First-principles data

1. monoclinic CaLaFeSnO6 [Pc]: r²SCAN+U (remark: without LO-TO splitting) highest Γ-point phonon frequency 693 cm^-1
2. tetragonal ZrTa2N [P4/nmm]: DFT-r2SCAN ρ_calc 12.59 g/cm³, decomposition energy (negative if stable) 36 meV atom⁻¹, E_coh per atom 7.54 eV atom⁻¹, density of states at the Fermi level 0.62 per eV per atom
3. monoclinic Cu2HgGeSe2S2 [C2]: DFT-r2SCAN electron-phonon coupling strength calculated with r2SCAN at a hole concentration of 0.05 per atom 0.148, r2SCAN ω_ln for hole doping of 0.05 per atom 11.4 meV, superconducting critical temperature T_c at a hole doping of 0.05 per atom (anisotropic theory, r2SCAN) 0.0 K, r2SCAN-calculated critical temperature for superconductivity at a hole doping level of 0.05 per atom 0.0 K
4. trigonal Sr2Ga2S5 [P-3m1]: TASK computed band-gap energy 1.65 eV
5. platinum, (211) surface plane: DFT-r2SCAN surface energy 1.87 J/m^2; vs measured: Pt (Fm-3m): mean surface energy 2.28 J/m² (at the melting point)
6. cubic K2Sn2O3 [I213]: HSEsol static dielectric constant 9.0
7. SrCu4Sn2 [I4/mcm]: DFT-PBEsol magnetic moment 0.00 μ_B/atom
8. orthorhombic RbAu3Ga2 [Pnma], (110) surface plane: DFT-r2SCAN work function φ 3.52 eV
9. monoclinic BaSr2Y2Cu2PtO10 [C2/m], temperature: 300, grain: 50: Boltzmann equation in r²SCAN+U mean relative phonon linewidth at 300 K (BTE, r2SCAN+U) 6.20 %, κ_C/(κ_P + κ_C) at T = 300 K (r2SCAN+U phonon BTE) 33.04 %
10. orthorhombic Sr3In2Ge [Cmcm], (010) surface plane: r²SCAN+rVV10 surface energy 0.48 J/m^2
11. orthorhombic La2InN [Cmcm], (151) surface plane: DFT-r2SCAN work function φ 2.60 eV
12. orthorhombic platinum silicide, (011) surface plane: DFT-r2SCAN surface energy 1.23 J/m^2